First-principles data

Compound & Symmetry & Method & Result \\
\hline
triclinic Mn$_5$Ti(PO$_4$)$_6$ & No. 1 & r2SCAN+U & conduction-band effective mass at 3° from [110] 0.84 mₑ; conduction-band effective mass at 4° from [1$\bar{1}$0] 0.92 mₑ; electron mass 3° off the ab-plane normal 27 mₑ \\
tetragonal K$_2$ZnSnSe$_4$ & No. 121 & r2SCAN+rVV10 & per-atom electron population of the occupied K(3p) states 6.0; centre of gravity of the occupied K 3p states with respect to the top of the valence band -13.33 eV; per-atom electron population of the occupied Zn(3d) states 10; centre of gravity of the occupied Zn 3d states with respect to the top of the valence band -5.95 eV; per-atom electron population of the occupied Sn(5s) states 1.3; centre of gravity of the occupied Sn 5s states with respect to the top of the valence band -7.57 eV \\
tetragonal ScV$_4$Mn$_5$ & No. 123 & DFT (r2SCAN) & minimum vanadium–manganese bond distance d$_{min}$ 2.53 Å; minimum scandium–manganese bond distance d$_{min}$ 2.97 Å \\
triclinic AgCuF$_5$ & No. 2 & DFT (r2SCAN) & minimum copper–fluorine bond distance d$_{min}$ 1.88 Å; minimum silver–fluorine bond distance d$_{min}$ 2.02 Å \\
RuZnGe4 & I4/mcm & DFT (r2SCAN) & cell volume per atom 16.2 Å³/atom \\
tetragonal CuGaBr$_4$ & No. 112 & r2SCAN+rVV10 & distance to the convex hull 0.0 meV atom⁻¹; cohesive energy of the solid 2.94 eV/atom; ρ$_{calc}$ 4.49 g/cm^3 \\
USm₂Ca₃P₆ & C2/m & DFT (r2SCAN) & conduction-band effective mass 7.10 mₑ \\
rhombohedral Mg$_4$Au$_2$Ga & No. 166 & DFT (r2SCAN) & R at λ = 450 nm 81 %; R at λ = 550 nm 82 %; R at λ = 633 nm 80 %; R at λ = 650 nm 79 % \\
monoclinic RhIrBr$_6$ & No. 5 & r2SCAN+rVV10 shifted to the HSE06 gap & n$_∞$ 2.45; electronic dielectric constant 6.00; refractive index at a wavelength of 589 nm 2.71; long-wavelength Δn 0.194; birefringence (λ = 589 nm) 0.274; direct absorption edge (α = 1 μm⁻¹) 2.46 eV \\
orthorhombic Nb$_3$BAs & No. 63 & DFT (r2SCAN) & interband part of Im ε(ω) at a photon energy of 0.5 eV 64; interband part of Im ε(ω) at a photon energy of 0.75 eV 56; interband part of Im ε(ω) at a photon energy of 1 eV 42; interband part of Im ε(ω) at a photon energy of 1.25 eV 32; interband part of Im ε(ω) at a photon energy of 1.5 eV 26; interband part of Im ε(ω) at a photon energy of 2 eV 22 \\
tetragonal Fr$_2$NbAtBr$_5$ & No. 107 & r2SCAN+rVV10 & cell volume per atom 37.4 Å³/atom \\
orthorhombic Ru$_5$Ir$_3$ & No. 65 & DFT (r2SCAN) & ⟨V$_{Bader}$⟩(Ru) 13.0 Å³; ⟨V$_{Bader}$⟩(Ir) 15.1 Å³ \\
CaGaBi2 & P4/mmm & r2SCAN+rVV10 & ⟨V$_{Bader}$⟩(Ca) 14.8 Å³; ⟨V$_{Bader}$⟩(Ga) 24.7 Å³; ⟨V$_{Bader}$⟩(Bi) 34.8 Å³ \\
monoclinic CdZnTeSe & No. 9 & r2SCAN + spin-orbit coupling & r2SCAN gap with SOC 1.18 eV \\
HfIr2Zn & Fm-3m & DFT (r2SCAN) & interband part of Im ε(ω) at a photon energy of 0.5 eV 48; interband part of Im ε(ω) at a photon energy of 0.75 eV 45; interband part of Im ε(ω) at a photon energy of 1 eV 42; interband part of Im ε(ω) at a photon energy of 1.25 eV 40; interband part of Im ε(ω) at a photon energy of 1.5 eV 39; interband part of Im ε(ω) at a photon energy of 2 eV 24 \\
Ti2FeB2 & Cmmm & DFT (r2SCAN) & 11 component of the elastic stiffness tensor in Voigt notation 466 GPa; 12 component of the elastic stiffness tensor in Voigt notation 35.8 GPa; 13 component of the elastic stiffness tensor in Voigt notation 72.7 GPa; 22 component of the elastic stiffness tensor in Voigt notation 451 GPa; 23 component of the elastic stiffness tensor in Voigt notation 74.4 GPa; 33 component of the elastic stiffness tensor in Voigt notation 349 GPa \\
rhombohedral K$_3$Sc$_3$HfSe$_8$ & No. 166 & r2SCAN+rVV10 & per-atom electron population of the occupied K(3p) states 6.0; centre of gravity of the occupied K 3p states with respect to the top of the valence band -13.68 eV; per-atom electron population of the occupied Sc(3d) states 1.6; per-atom electron population of the occupied Hf(5d) states 2.6; per-atom electron population of the occupied Se(4p) states 4.9; centre of gravity of the occupied Se 4p states with respect to the top of the valence band -2.14 eV \\
hexagonal NaBaAs & No. 189 & r2SCAN+rVV10 shifted to the HSE06 gap & refractive index at 589 nm (E ⊥ c) 3.54; refractive index n in the crystallographic c direction at λ = 589 nm 3.24 \\
cubic Bi$_2$Fe$_2$O$_7$ & No. 227 & r2SCAN+U & real part of the relative permittivity at 633 nm 8.6; ε$_2$ at 633 nm 3.7 \\
tetragonal La$_9$YMg$_2$ & No. 123 & DFT (r2SCAN) & bulk modulus K 27 GPa \\
rhombohedral Ni$_3$CoSe$_6$ & No. 146 & DFT (r2SCAN) & V$_{zz}$ at the Co nucleus -0.02 ×10²¹ V/m² \\
hexagonal BaPtAl$_9$ & No. 194 & DFT (r2SCAN) & absorption cross section per unit volume of a small sphere in water from 400 to 700 nm 9.1 μm²/μm³; absorption cross section per unit volume of a small sphere in water from 700 to 1350 nm 3.3 μm²/μm³ \\
cubic Ag$_3$AsO$_4$ (silver arsenate) & No. 218 & DFT (r2SCAN) & band gap pressure coefficient -12.0 meV/GPa; theoretical V(dE_g/dV) 1.04 eV; theoretical rate of change of the minimum vertical gap with the natural logarithm of volume 0.95 eV; hydrostatic bulk modulus 86.4 GPa \\
trigonal PbSnWO$_6$ & No. 163 & DFT (r2SCAN) & conduction-band effective mass 0.64 mₑ \\
orthorhombic C$_{13}$H$_{16}$N$_4$O$_2$ & No. 18 & r2SCAN+rVV10 & distance to the convex hull 162 meV atom⁻¹; cohesive energy of the solid 4.83 eV/atom; ρ$_{calc}$ 1.43 g/cm^3 \\
tetragonal Y$_2$RuAl$_4$Ge$_2$ & No. 139 & DFT (r2SCAN) & mean ε2 over 800–2500 nm (interband only, no Drude term) 25 \\
rhombohedral Na$_2$AgInBr$_6$ & No. 146 & r2SCAN+rVV10 & electron eff. mass (ab plane) 0.46 mₑ; electron effective mass along c 0.37 mₑ \\
Sc2RuZn3 & P63/mmc & DFT (r2SCAN) & real part of the relative permittivity at 633 nm -1.2; ε$_2$ at 633 nm 22 \\
tetragonal YTaAl & No. 129 & DFT (r2SCAN) & ⟨V$_{Bader}$⟩(Y) 18.1 Å³; ⟨V$_{Bader}$⟩(Ta) 22.4 Å³; ⟨V$_{Bader}$⟩(Al) 27.4 Å³ \\
orthorhombic K$_2$ReOCl$_5$ (potassium oxopentachlororhenate(V)) & No. 62 & r2SCAN+rVV10 & 44 component of the elastic stiffness tensor in Voigt notation 12.4 GPa; 55 component of the elastic stiffness tensor in Voigt notation 8.0 GPa; 66 component of the elastic stiffness tensor in Voigt notation 13.1 GPa \\
Ag2Te2Se & P-1 & r2SCAN+rVV10 & modulus of rigidity 13.4 GPa; elastic modulus 35.5 GPa; Poisson's ratio (μ) 0.33; ρ$_{calc}$ 7.05 g/cm^3; hydrostatic bulk modulus 30.7 GPa; A^U 2.0 \\
orthorhombic ScCoAl$_3$ & No. 62 & DFT (r2SCAN) & wavelength of the reflectance dip 670 nm; reflectance at the local minimum of the reflection spectrum 43 % \\